Calculated properties

Sr3Er2Ru12O36 in R-3m
functional: r2SCAN
ρ: 5.68 g/cm³
energy relative to competing phases: 24 meV/atom

BiS2 in C2/m
functional: r2SCAN+rVV10
ρ: 6.29 g/cm³
energy relative to competing phases: 11 meV/atom
E_coh: 3.27 eV/atom

Mn2BeSi3 in P4/mmm
functional: r2SCAN
ρ: 5.31 g/cm³
energy relative to competing phases: 43 meV/atom
E_coh: 4.27 eV/atom
density of states at the Fermi energy: 0.18 per eV per atom

MAB phase Mn2AlB2 in Cmmm
functional: r2SCAN
ρ: 5.49 g/cm³
E_coh: 4.88 eV/atom
density of states at the Fermi energy: 0.355 per eV per atom

FeMn3Ge3 in Cm
functional: r2SCAN
ρ: 6.77 g/cm³
energy relative to competing phases: 82 meV/atom
E_coh: 3.79 eV/atom
density of states at the Fermi energy: 0.50 per eV per atom

IrMgY in Pnma
functional: r2SCAN
ρ: 8.28 g/cm³
energy relative to competing phases: -43 meV/atom
E_coh: 5.03 eV/atom
density of states at the Fermi energy: 0.41 per eV per atom

Ni6TiSi in Fm-3m
functional: r2SCAN
ρ: 8.13 g/cm³
energy relative to competing phases: 50 meV/atom
density of states at the Fermi energy: 0.25 per eV per atom

V2SiSe5 in P-1
functional: r2SCAN+rVV10
ρ: 4.72 g/cm³
energy relative to competing phases: 33 meV/atom
E_coh: 4.31 eV/atom

MoZn2YO6 in C2/m
functional: r2SCAN
ρ: 5.39 g/cm³
energy relative to competing phases: 147 meV/atom
E_coh: 5.25 eV/atom

Nb2TaHfS2 in P4mm
functional: MS2
ρ: 9.57 g/cm³
density of states at the Fermi energy: 0.55 per eV per atom

Sc2MgTe4 in C2/m
functional: r2SCAN+rVV10
ρ: 5.15 g/cm³
E_coh: 4.22 eV/atom

Zn3TeSe2 in P3m1
functional: r2SCAN+rVV10
ρ: 5.49 g/cm³
E_coh: 2.86 eV/atom